DFT results

Calculations on BaPdScSe3 (space group Pnma) with r2SCAN+rVV10 yield a Pd–Se nearest-neighbor distance of 2.47 Å, a Sc–Se nearest-neighbor distance of 2.69 Å and a Ba–Se nearest-neighbor distance of 3.20 Å.
Calculations on LaMgSn6 (space group P4/mmm) with r²SCAN yield a Mg–Sn nearest-neighbor distance of 3.26 Å, a d_NN(Sn–Sn) of 3.26 Å and a La–Sn nearest-neighbor distance of 3.34 Å.
Calculations on C9H6F3N (space group P21/c) with r2SCAN+rVV10 yield a C–H nearest-neighbor distance of 1.08 Å, a C–N nearest-neighbor distance of 1.15 Å, a C–F nearest-neighbor distance of 1.35 Å and a d_NN(C–C) of 1.39 Å.
With r²SCAN, we obtain for Ca2Rh2GeSi (space group P4mm) a Rh–Si nearest-neighbor distance of 2.40 Å, a Rh–Ge nearest-neighbor distance of 2.52 Å, a Ca–Rh nearest-neighbor distance of 3.04 Å and a Ca–Ge nearest-neighbor distance of 3.06 Å.
Calculations on LaScNi2Si4 (space group Amm2) with r²SCAN yield a Ni–Si nearest-neighbor distance of 2.18 Å, a d_NN(Si–Si) of 2.37 Å, a Sc–Si nearest-neighbor distance of 3.00 Å and a La–Si nearest-neighbor distance of 3.06 Å.
Calculations on C14H16O3S (space group P-1) with r2SCAN+rVV10 yield a H–O nearest-neighbor distance of 1.01 Å, a C–H nearest-neighbor distance of 1.08 Å, a C–O nearest-neighbor distance of 1.23 Å, a d_NN(C–C) of 1.36 Å and a C–S nearest-neighbor distance of 1.74 Å.
With r2SCAN+U, we obtain for CaCu2O3 (space group Cmmm) a Cu–O nearest-neighbor distance of 1.90 Å and a Ca–O nearest-neighbor distance of 2.48 Å.
With r²SCAN, we obtain for Sc4Ti2Ga3N3 (space group C2/c) a Ti–N nearest-neighbor distance of 2.08 Å, a Sc–N nearest-neighbor distance of 2.22 Å and a d_NN(Ga–Ga) of 2.69 Å.